First-principles data

Sb$_{4}$N$_{3}$F$_{3}$ in C2/m was studied in DFT (PBEsol), where its volumetric mass density equals 6.430 g/cm³, its mean nearest-neighbour distance equals 2.179 Å, its b equals 3.489 Å, its c-axis length equals 9.329 Å, its conventional unit cell angle β equals 132.3 degrees and its first-shell ⟨d⟩ at the Sb site equals 2.237 Å.

gallium aluminum selenide (GaAlSe$_{3}$) in R32 was studied in DFT (PBE), where its volumetric mass density equals 5.100 g/cm³, its mean nearest-neighbour distance equals 2.560 Å, its unit cell dimension a equals 6.529 Å, its c-axis length equals 17.65 Å and its ⟨d$_{NN}$⟩ (Se site, 4-fold coordination) equals 2.611 Å.

silver tin antimonide (AgSn$_{8}$Sb) in C222 was studied in DFT (PBEsol), where its volumetric mass density equals 7.343 g/cm³, its mean nearest-neighbour distance equals 2.915 Å, its unit cell dimension a equals 6.494 Å, its b equals 12.36 Å, its c-axis length equals 6.646 Å and its ⟨d$_{NN}$⟩ (Ag site, 8-fold coordination) equals 2.896 Å.

tantalum niobium silicide (Ta$_{3}$Nb$_{3}$Si$_{2}$) in R32 was studied in DFT (PBEsol), where its volumetric mass density equals 11.21 g/cm³, its mean nearest-neighbour distance equals 2.608 Å, its unit cell dimension a equals 7.166 Å, its c-axis length equals 8.776 Å and its ⟨d$_{NN}$⟩ (Si site, 12-fold coordination) equals 2.832 Å.

In experiments on unstrained CdIn2O4 (spinel, Fd-3m), the density is 6.92 g/cm³ (powder). spinel CdIn$_{2}$O$_{4}$ in Fd$\bar{3}$m ((110)-plane biaxial strain: -1%) was studied in DFT (PBE), where its volumetric mass density equals 6.737 g/cm³, its mean nearest-neighbour distance equals 2.205 Å, its shortest In–neighbor distance in the first coordination shell equals 2.202 Å, its maximum first-shell bond length around indium equals 2.214 Å and its lattice strain perpendicular to the (110) planes equals 0.962 %.

sodium gallium sulfide (NaGaS$_{2}$) in P$\bar{6}$m2 was studied in r²SCAN+D3(BJ), where its volumetric mass density equals 2.679 g/cm³, its mean nearest-neighbour distance equals 2.451 Å, its unit cell dimension a equals 3.663 Å, its c-axis length equals 16.73 Å and its ⟨d$_{NN}$⟩ (Na site, 4-fold coordination) equals 2.811 Å.

aluminum gallium nitride (AlGaN$_{2}$) in Pmc2$_{1}$ was studied in DFT (PBEsol), where its volumetric mass density equals 4.745 g/cm³, its mean nearest-neighbour distance equals 1.905 Å, its unit cell dimension a equals 3.148 Å, its b equals 5.441 Å, its c-axis length equals 5.097 Å and its ⟨d$_{NN}$⟩ (Al site, 4-fold coordination) equals 1.894 Å.

Within DFT (PBEsol), neodymium vanadium oxide (Nd$_{2}$V$_{2}$O$_{7}$) in Fd$\bar{3}$m ((001)-plane biaxial strain: +3%) is found to have a volumetric mass density of 6.259 g/cm³, a mean nearest-neighbour distance of 2.022 Å, a shortest Nd–neighbor distance in the first coordination shell of 2.213 Å, a maximum first-shell bond length around neodymium of 2.213 Å and a lattice strain perpendicular to the (001) planes of -2.571 %.

Pb$_{2}$CGe in R3m was studied in DFT (PBEsol), where its volumetric mass density equals 8.426 g/cm³, its mean nearest-neighbour distance equals 2.408 Å, its unit cell dimension a equals 4.040 Å, its c-axis length equals 20.87 Å and its first-shell ⟨d⟩ at the Pb site equals 2.385 Å.

MoVSe4 in P-6m2 was studied in rev-vdW-DF2, where its volumetric mass density equals 6.314 g/cm³, its mean nearest-neighbour distance equals 2.516 Å, its unit cell dimension a equals 3.312 Å, its c-axis length equals 12.81 Å and its ⟨d$_{NN}$⟩ (Se site, 3-fold coordination) equals 2.516 Å.

intermetallic V$_{3}$Re$_{7}$ in P3m1 was studied in r2SCAN meta-GGA, where its volumetric mass density equals 16.72 g/cm³, its mean nearest-neighbour distance equals 2.674 Å, its unit cell dimension a equals 2.754 Å, its c-axis length equals 22.02 Å and its ⟨d$_{NN}$⟩ (V site, 12-fold coordination) equals 2.720 Å.

intermetallic AgIn in Pm$\bar{3}$m was studied in DFT (PBE), where its volumetric mass density equals 8.618 g/cm³, its mean nearest-neighbour distance equals 3.032 Å, its unit cell dimension a equals 3.501 Å and its ⟨d$_{NN}$⟩ (In site, 8-fold coordination) equals 3.032 Å.

Measurements on Na (Im-3m) find a density of 0.972 g/cm³ (specific gravity, water at 0 C = 1). Within DFT (PBEsol), Na in C2/m is found to have a volumetric mass density of 1.051 g/cm³, a unit cell dimension a of 6.457 Å, a b of 3.718 Å and a conventional unit cell angle β of 103.7 degrees.

aluminum vanadium telluride (AlVTe$_{4}$) in P$\bar{6}$m2 was studied in PBE+D3(BJ), where its volumetric mass density equals 6.485 g/cm³, its mean nearest-neighbour distance equals 2.743 Å, its unit cell dimension a equals 3.657 Å, its c-axis length equals 13.01 Å and its ⟨d$_{NN}$⟩ (Al site, 6-fold coordination) equals 2.777 Å.

pyrochlore Gd$_{2}$Mo$_{2}$O$_{7}$ (+0.5% uniaxial strain parallel to [001]) was studied in DFT (PBEsol), where its volumetric mass density equals 7.523 g/cm³, its mean nearest-neighbour distance equals 2.077 Å, its shortest Mo–neighbor distance in the first coordination shell equals 2.020 Å, its maximum first-shell bond length around molybdenum equals 2.020 Å and its avg. transverse strain ε$_{T}$ equals -0.145 %.

silver tungsten oxide (AgWO$_{3}$) in Pm$\bar{3}$m was studied in DFT (PBEsol), where its volumetric mass density equals 9.545 g/cm³, its mean nearest-neighbour distance equals 2.109 Å, its unit cell dimension a equals 3.895 Å and its ⟨d$_{NN}$⟩ (Ag site, 12-fold coordination) equals 2.754 Å.

intermetallic Mg$_{5}$Hg in P2/m was studied in DFT (PBEsol), where its volumetric mass density equals 4.105 g/cm³, its mean nearest-neighbour distance equals 2.999 Å, its unit cell dimension a equals 5.333 Å, its b equals 3.213 Å, its c-axis length equals 15.22 Å and its conventional unit cell angle β equals 92.47 degrees.

TiHfCN in R3m was studied in r2SCAN meta-GGA, where its volumetric mass density equals 9.562 g/cm³, its mean nearest-neighbour distance equals 2.202 Å, its unit cell dimension a equals 3.145 Å, its c-axis length equals 15.35 Å and its ⟨d$_{NN}$⟩ (Hf site, 6-fold coordination) equals 2.249 Å.

Experimentally, Hf2InC (P63/mmc) has a density of 11.57 g/cm³ (theoretical density from lattice parameters) and a = 3.3, c = 14.73 Å (MAX phase). Hf$_{2}$InC MAX phase in P6$_{3}$/mmc was studied in DFT (PBEsol), where its volumetric mass density equals 11.68 g/cm³, its mean nearest-neighbour distance equals 2.466 Å, its unit cell dimension a equals 3.287 Å, its c-axis length equals 14.70 Å and its ⟨d$_{NN}$⟩ (Hf site, 3-fold coordination) equals 2.250 Å.

Li$_{2}$ClI in R$\bar{3}$m was studied in DFT (PBE), where its volumetric mass density equals 3.295 g/cm³, its mean nearest-neighbour distance equals 2.759 Å, its unit cell dimension a equals 3.987 Å, its c-axis length equals 19.35 Å and its ⟨d$_{NN}$⟩ (Li site, 6-fold coordination) equals 2.815 Å.

Within DFT (PBEsol), ZrGeO$_{4}$ in Pmn2$_{1}$ is found to have a volumetric mass density of 5.689 g/cm³, a mean nearest-neighbour distance of 1.943 Å, a unit cell dimension a of 3.094 Å, a b of 9.315 Å, a c-axis length of 4.615 Å and a ⟨d$_{NN}$⟩ (Zr site, 6-fold coordination) of 2.077 Å.

tantalum tungsten sulfide (TaWS$_{4}$) in P$\bar{6}$m2 was studied in rev-vdW-DF2, where its volumetric mass density equals 7.318 g/cm³, its mean nearest-neighbour distance equals 2.445 Å, its unit cell dimension a equals 3.245 Å, its c-axis length equals 12.27 Å and its ⟨d$_{NN}$⟩ (S site, 3-fold coordination) equals 2.445 Å.

Within DFT (PBEsol), platinum cobalt germanide (PtCo$_{3}$Ge$_{4}$) in Pm is found to have a volumetric mass density of 10.09 g/cm³, a mean nearest-neighbour distance of 2.354 Å, a unit cell dimension a of 5.343 Å, a b of 3.360 Å, a c-axis length of 6.071 Å and a conventional unit cell angle β of 90.42 degrees.

Within DFT (PBE), hafnium niobium aluminum carbide (HfNbAlC) in P$\bar{3}$m1 (P$\bar{3}$m1 configuration, 17% heteroatomic pairs) is found to have a volumetric mass density of 8.268 g/cm³, a mean nearest-neighbour distance of 2.401 Å, a unit cell dimension a of 3.188 Å and a c-axis length of 28.33 Å.